Cl2PtS [No. 2], +2.4% isotropic strain within the (100) plane / DFT-HSE06 / calculated VBM–CBM gap: 2.78 eV
TiCo2Sn [P4/mmm], +1% biaxial strain in the (001) plane / DFT-HSE06 (remark: doubtful) / calculated VBM–CBM gap: 0.00 eV
copper germanide CuGe [No. 71] / DFT-HSE06 / calculated VBM–CBM gap: 0.00 eV
AuCs2K3O2Te [No. 115] / TM / calculated VBM–CBM gap: 1.00 eV